First-principles data

crystal; space group; case; theory; result
HgS2Zn; No. 115; -; PET-MAD-S 1.6+D3(BJ) (machine-learned potential); "Hill shear modulus 19.64 GPa; Hill-averaged Young's modulus 53.69 GPa; elastic constant C11 101.0 GPa; elastic constant C12 38.41 GPa; elastic constant C13 60.00 GPa; elastic constant C33 87.78 GPa"
AlP; No. 216; on the lattice of AlAs; PBE+D3(BJ); "Hill shear modulus 44.41 GPa; Hill-averaged Young's modulus 102.7 GPa; elastic constant C11 93.25 GPa; elastic constant C12 28.20 GPa; elastic constant C44 54.72 GPa"